r2SCAN predicts that a vacant O site near the interface of (001)-oriented monoclinic HfO$_{2}$ on amorphous SiO$_{2}$ (z = 0.6 Å into amorphous SiO$_{2}$, with z = 0 at interface 1) (remark: one site in one model; the same calculation in HSE06 missed its lab check) has an E(+2/0) − E$_{v}$, m-HfO$_{2}$ of 3.35 eV.